Simulation summary

* NbRh5Zn2 in I4/mmm: r2SCAN interband ε2 at 3 eV 24, interband ε2 at 5 eV 7.2
* AuNi2Pt9 in P4/mmm: r2SCAN average QTAIM charge of Ni 0.57 e, average QTAIM charge of Pt -0.13 e, average QTAIM charge of Au 0.05 e